{"formula": "rhombohedral InAlPAs", "sg": "R3m", "case": "selenium on the arsenic site, 1 of 7 replaced", "xc": "LAK", "remark": "doubtful: it includes the strain energy of another functional's geometry", "substitution energy [eV]": 0.85}
{"formula": "tetragonal K3BaSe2Cl", "sg": "P4/mmm", "case": "tellurium on the chlorine site, 1 of 4 replaced", "xc": "PET-MAD-S 1.6 (machine-learned potential)", "substitution energy [eV]": 2.52}
{"formula": "alpha-Zr", "sg": "P63/mmc", "case": "(11-20) surface, 9.7 Å film", "xc": "PBE", "surface energy [J/m²]": 1.65, "experiment": "Zr (α (hcp), P63/mmc): mean surface energy = 1.9 J/m²"}
{"formula": "trigonal HfNb2 intermetallic", "sg": "P-3m1", "case": "(11-20)-oriented surface, film 7.1 angstroms in thickness", "xc": "PBEsol", "mean distance to the nearest neighbour [Å]": 2.794, "distance between the film's outermost nuclei [Å]": 4.693, "shortest distance between two atoms [Å]": 2.745}
{"formula": "TiNbO4", "sg": "I-4m2", "xc": "PBE", "density of states within about 0.2 eV of the Fermi level [states/eV per atom]": 0.582, "spin polarisation near the Fermi level [%]": 72.09, "largest spin moment on one atom [μB]": 0.356}
{"formula": "PbSb4Te7", "sg": "P-3m1", "case": "neutral Sb-on-Te antisite (site 1 of 4), 36-atom cell", "xc": "r2SCAN", "calculated gap between filled and empty levels [eV]": 0.000}
{"formula": "antifluorite Na2O", "xc": "rev-vdW-DF2", "calculated widest gap near the Fermi level [eV]": 2.087, "calculated gap between filled and empty levels [eV]": 2.087}
{"formula": "monoclinic TiMoGe2Si2 (100) surface", "sg": "C2", "case": "film 6.3 angstroms in thickness", "xc": "PBE", "surface energy [J/m²]": 1.57}